crystal  case  method  theoretical smallest direct gap [eV]
tetragonal yttrium oxychloride(100) surface  7.8 Å film  PBE0@PBE  6.866